Calculated properties

4H-SiC [#186], complex of an Al substitutional on Si and a vanadium substitutional on Si, 4H polytype, charge 0, on the Si site with 4 C at 1.89 to 1.90 Å and the Si site with 4 C at 1.88 to 1.89 Å, atom: V with 4 C at 1.88 to 1.94 Å, part of the defect by r²SCAN ΔSCF (remark: such values missed their lab check, which had only other elements) -> V 2p CLS vs. substitutional vanadium (V) on the Si site in charge state +1 -0.47 eV, initial-state contribution to the V 2p core-level shift relative to vanadium (V, not a vacancy) substituting for Si at charge +1 -0.46 eV, V 2p core-level shift, final-state (screening) term, relative to vanadium (V) on the Si sublattice in the +1 charge state -0.01 eV